{"compound": "Co2Ru3Mo3", "space_group": "No. 25", "method": "DFT-PBEsol", "calculated energy gap [eV]": 0.00}
{"compound": "CmSi2", "space_group": "No. 141", "method": "DFT-r2SCAN", "calculated energy gap [eV]": 0.00}
{"compound": "KAsSe3", "space_group": "No. 71", "system": "keeping the KAsS3 lattice", "method": "DFT-HSE06", "calculated energy gap [eV]": 0.67}
{"compound": "Pb6S5Se", "space_group": "No. 12", "method": "DFT-HSE06", "calculated energy gap [eV]": 0.88}
{"compound": "NiAg8In5", "space_group": "Amm2", "method": "OFR2", "calculated energy gap [eV]": 0.00}
{"compound": "InRhPu", "space_group": "No. 189", "method": "optB88-vdW", "remark": "not the ground state", "calculated energy gap [eV]": 0.00}
{"compound": "Mn4V3Si", "space_group": "No. 166", "system": "uniaxial strain ∥ [1-100]: -1%", "method": "PBEsol+DMFT", "calculated energy gap [eV]": 0.00}
{"compound": "ZnCoRhTa", "space_group": "No. 216", "system": "(110)-plane biaxial strain: +1.2%", "method": "TM", "calculated energy gap [eV]": 0.00}